Computed values

Formula & System & Theory & Remark & Result \\
\hline
H-passivated Si(110) (initially one H per top-layer Si) with HCl added at a coverage of 1.6 nm⁻² & recoil ejection of H from the surface, primary knock-on atom H, 1.12 Å deeper than the outermost atom, 1 H–Si bond to the slab, directed along the normal toward vacuum, 1.25 nm² cell, 0 K & r2SCAN molecular dynamics & this method missed its lab check on differences between elements' cohesive energies & threshold recoil energy 3.98 eV; ratio of the recoil energy threshold to the removal energy with atoms held fixed 1.08 \\
monoclinic-phase HfO2 (-111), bare prior to replacing O with 2 Br (3.1 per square nanometre) & recoil ejection of Hf from the surface, outward normal kick, Hf site with 5 Hf-O and 2 Hf-Br bonds to the surface, 2.43 Å down from the uppermost atom, 1.31 nm² surface cell at 0 K & r2SCAN molecular dynamics & not checked against measurements; may be off, as the trajectory didn't conserve energy well; it passes close to another atom & threshold kick energy for the Hf to escape as HfBr2O 17.4 eV \\